- Mg3ZnO4 (space group R-3m): revPBE+D3(BJ) average volume per atom 9.6 Å³ per atom
- NiPO3, two-dimensional crystal: r²SCAN (remark: not the ground state) calculated energy gap 2.29 eV
- matlockite (PbFCl) (space group P4/nmm): GGA-PBE average electron effective mass 0.46 m_e
- W (space group Im-3m): LDA near-Fermi-level density of states (DOS, window half-width ≈ 0.2 eV) 0.464 states/eV per atom, mean Fermi velocity ⟨vF⟩ 8.429 10⁵ m/s